DFT results

- GdVO3 in Pnma: r²SCAN+U average linear thermal expansivity at room temperature 7.1 10⁻⁶/K, linear thermal expansivity α averaged over the range 300–1000 K 8.4 10⁻⁶/K, mean linear CTE at room temperature (full QHA) 7.3 10⁻⁶/K, mode-averaged Grüneisen parameter ⟨γ⟩ at room temperature 1.44, isochoric temperature derivative of pressure at room temperature 4.0 MPa/K, zero-point lattice expansion ΔV/V 0.66 % of volume